Calculations on Ge on Zr's site in monoclinic ZrO2 [P21/c] (charge 0, atom: Zr with 7 O at 2.04 to 2.29 Å, 3.8 Å from the defect) with r²SCAN yield a net Bader charge on Zr in the ground state of 2.67 e and a Zr Bader charge variation ΔQ with respect to the perfect lattice of 0.00 e.